* Si0.5Ge0.5(100)-(2×1), with one Cl on each dimer atom, etch step (*Ge)(*GeCl)(*Si)SiCl → the surface without it + SiCl2(g) (SiCl2 leaving, with its neighbour's Cl), 1.22 nm² cell: r2SCAN+rVV10 (remark: one random arrangement of the alloy; the saddle covers only part of the step) Si-Cl separation at the saddle point (bond formed in the reaction) 2.46 Å, germanium-chlorine distance in the transition-state geometry, for the bond that breaks 2.36 Å, Si-Ge distance at the transition state, a bond that the reaction breaks, shorter of two 2.39 Å, Si–Ge distance at the saddle point, longer of two bonds broken by the reaction 3.91 Å, r‡(Si-Si), bond cleaved in the reaction 3.36 Å, lower bound on the imaginary frequency of the first-order saddle point 61 cm⁻¹
* SiCl2N(CH3)2(ads) → N(CH3)2(ads) + SiCl2(ads) on NiSi2(111) with Si termination: RPBE//rev-vdW-DF2 (remark: not checked against measurements) surface reaction energy ΔE, each adsorbate in its own cell 0.15 eV
* gas-phase reaction SiH3Cl → SiHCl + H2: transition-state theory on PBE0-D3(BJ) (remark: not checked against measurements) log10 k∞ (s⁻¹) at 200 °C -13.6, log10 k∞ (s⁻¹) at 300 °C -8.8, log10 k∞ (s⁻¹) at 400 °C -5.3
* (010) surface of fluorinated β-Ga2O3, 11.6 F atoms/nm², ligand transfer F* + Hhfac → hfac* + HF, which hands hfac to a top Ga atom (originally bonded to 3 F and 2 O), in-plane supercell area: 1.37 nm2: r2SCAN+rVV10 (remark: this method missed its lab check on barriers; a lower path may exist; the surface is metastable, as it has a lower form) intrinsic barrier from the adsorbed state 0.68 eV, relative energy of the transition state, with the separated reactants as zero -0.82 eV, activation energy of the reverse reaction, measured from the adsorbed products 0.67 eV, overall barrier including desorption (largest rise from any state to a later one) 0.94 eV
* reaction Si(CH3)2(N(C(CH3)(NCH3))(CH3))* → Si(CH3)(N(C(CH3)(NCH3))(CH3))* + CH3* on Ru(0001): optB88-vdW//rev-vdW-DF2 (remark: not checked against measurements) surface reaction energy ΔE, each adsorbate in its own cell -0.34 eV
* borophosphosilicate glass with a 3:2:14 molar ratio of boron to phosphorus to silicon (model composition Si28B6P4O75), reaction P=O + H2O → P(OH)-OH of one molecule with one P=O bond, one typical 1.45 Å bond, attacked P center with r_P–O = 1.45/1.56/1.57/1.61 Å, O of P=O coordinated by 1 P: rev-vdW-DF2 on r2SCAN+rVV10 geometries (remark: the same calculation in r2SCAN+rVV10 missed its lab check on reaction energies; the glass is a bond-switching model) Δ_rE relative to the infinitely separated molecule and glass, negative if exoergic -0.10 eV
* Mo(CH3)I3(a) → MoI3(a) + CH3(a) on the molybdenum (110) surface: harmonic transition-state theory on RPBE//rev-vdW-DF2 (remark: a bond is so stretched that an adsorbate may be little more than its pieces; DFT didn't follow the whole path; the saddle is mainly another motion than the bond's breaking; further bonds break past the saddle) log10 k_b (s⁻¹ per site, unit coverages) at 300 °C 2.9
* (10-12)-oriented hexagonal WAl5 surface (P6322), outer planes as cut: AlW/Al2/Al2/Al2 at depths of 0.0/0.5/1.0/1.5 Å: RPBE//rev-vdW-DF2 (remark: not checked against measurements) work function Φ 3.9 eV
* Si dangling bond (backed by three N) with added S near the interface of SiO2 on Si3N4, a-Si3N4 side of interface 1, d = 2.0 Å: HISS (remark: one site in one model; the site was built around H, so may be tight; a lower structure may be missing; not checked against measurements) energy gain on capture of a free S atom (positive if bound) without change of the charge state 0 3.68 eV, energy gain on capture of a free S atom (positive if bound) without change of the charge state -1 5.11 eV, detachment energy of sulfur as a free atom when the Fermi level lies at midgap of amorphous Si3N4 4.33 eV, E_b(S) at E_F = E_C of a-Si3N4 (vs. free S atom, E_b > 0 means bound) 5.11 eV
* α-quartz SiO2 (P3221), Pb substituting for Si, ground-state configuration in each charge state: DD-r2SCAN (remark: the supercell may bias an open shell's anisotropy; not checked against measurements) sensitivity of the defect formation energy to biaxial tensile strain in the (001) plane, charge state -1, electron chemical potential at the VBM -116 meV/%, dE_f/dε for uniaxial stress ∥ [100] (ε > 0 in tension, q = -1, E_F = E_VBM, min. over orientations) -79 meV/%, max ∂E_form/∂ε for [100] uniaxial stress, tension positive, maximum taken over orientations, charge state q = -1, ε_F = VBM 0 meV/%
* pristine (111) facet of Cu, ordered monolayer of the phosphonic acid C6H2F5O3P (R-PO(OH)2 → RPO3H* + ½ H2, R = pentafluorophenyl): BEEF-vdW on rev-vdW-DF2 geometries (remark: this kind of calculation missed its lab check) molecular areal density of lowest energy per molecule (candidates 2.6, 3.04 and 3.64) 3.04 molecules/nm²
* wurtzite AlN (P63mc), complex formed by Y substituting for Al and a vacancy on the Al sublattice, N↑ − N↓ equivalent to 2 μB at q = -1 and 1 μB at q = -2, higher-lying local minimum at q = -2: HSE06 (remark: such energies were too low in their lab check) vertical transition energy for radiative electron capture, initial charge state -1 2.42 eV, vertical photoionisation energy for electron release from charge state -2 3.86 eV, vertical PL energy, valence band hole captured by the defect at q = -2 1.73 eV, vertical valence-band-to-defect transition energy, initial charge -1 3.18 eV
* amorphous InGaZnO4 of low density (5.24 g/cm³), O atom (bonded to 2 In, 1 Ga and 1 Zn at 1.85 to 2.25 Å), defect-free, quenched sample 7: r²SCAN (remark: such values missed their lab check; a learned potential made the glass) C_Q(¹⁷O) -1.98 MHz, EFG tensor asymmetry 0.44
* β-Si3N4, complex formed by C substituting for Si and O substituting for N, q = -1, 3-fold coordinated N site, host N–Si bond lengths 1.73–1.74 Å: r²SCAN (remark: such values missed their lab check; the frozen core may make Si's shifts 10 to 20% too large) initial-state Si 2p core-level binding energy shift relative to the pristine crystal for an atom 2.5 Å from the defect center -0.35 eV, initial-state Si 2p core-level binding energy shift relative to the pristine crystal for an atom 2.6 Å from the defect center -0.28 eV, initial-state Si 2p core-level binding energy shift relative to the pristine crystal for an atom 2.9 Å from the defect center -0.62 eV, initial-state Si 2p core-level binding energy shift relative to the pristine crystal for an atom 3.2 Å from the defect center -1.26 eV, initial-state Si 2p core-level binding energy shift relative to the pristine crystal for an atom 3.3 Å from the defect center -0.47 eV, initial-state Si 2p core-level binding energy shift relative to the pristine crystal for an atom 3.5 Å from the defect center -0.73 eV
* an adlayer of atomic Cl on Al/Sc-terminated Al3Sc(111), 1.16 nm² cell: optB88-vdW//rev-vdW-DF2 (remark: not checked against measurements) mean formation energy per adsorbate at 0.9 per nm², against Cl2(g) -2.65 eV, mean formation energy per adsorbate at 3.4 per nm², against Cl2(g) -2.62 eV, mean formation energy per adsorbate at 5.2 per nm², against Cl2(g) -2.57 eV, mean formation energy per adsorbate at 6.9 per nm², against Cl2(g) -2.52 eV, mean formation energy per adsorbate at 8.6 per nm², against Cl2(g) -2.46 eV, mean formation energy per adsorbate at 10.3 per nm², against Cl2(g) -2.41 eV
* XeF2 on mono-H-terminated Si(100)-(2×1), both dimer atoms carrying one H each, coverage 0.85 per nm², reacted: split into Xe (unbound) and 2 × F (on Si), 2 Xe-F bonds opened: RPBE-D3//r2SCAN+rVV10 (remark: not checked against measurements; other products may be lower) reactive adsorption energy E_ads vs. gas-phase adsorbate (more negative = stronger binding) -6.08 eV